HSE06 hybrid DFT gives a (10-10)-oriented surface of Pb4S2SeTe [R-3m] (thickness t = 3.7 Å) an electron affinity of 3.61 eV.
HISS gives a two-dimensional (2D) nanosheet of BiRhBr6 [C2] (2-layer slab) an electron affinity of 4.46 eV.
DFT (PBEsol) gives a (100)-oriented surface of Sr5SSe4 [I4/mmm] (thickness t = 4.4 Å) an electron affinity of 2.12 eV.
DFT (PBEsol) gives a (100)-oriented surface of MgHg2Te3 [Cmc2_1] (thickness t = 20.6 Å) an electron affinity of 4.43 eV.
HSE06 hybrid DFT predicts that the (100) surface of MgBeSn2As4 [I-4] (8.7 Å film) has an electron affinity of 3.70 eV.
DFT (PBEsol) predicts that a (110)-oriented surface of La2OSe2 [Cmc2_1] (thickness t = 8.0 Å) has an electron affinity of 3.01 eV.
SOGGA gives a (100)-oriented surface of In2Ga3Sb5 [I-4m2] (thickness t = 8.9 Å) an electron affinity of 3.97 eV.
HSE06 hybrid DFT predicts that a (11-20)-oriented surface of Sc2PAs [P6_3/mmc] (thickness t = 3.8 Å) (remark: doubtful: this k-mesh is coarse for a metal) has an electron affinity of 4.27 eV.
HISS predicts that the (010) surface of TiWO5 [Cm] (7.6 Å film) has an electron affinity of 4.27 eV.
rVV10 gives a two-dimensional (2D) nanosheet of SrBiSe2F [P4/nmm] (2-layer slab) an electron affinity of 5.04 eV.
r2SCAN meta-GGA gives a (001)-oriented surface of InNbO4 [C2/m] (thickness t = 13.3 Å) an electron affinity of 5.17 eV.
HSE06 hybrid DFT predicts that the (100) surface of Hg3SSe2 [Cmc21] (19.2 Å film) has an electron affinity of 5.04 eV.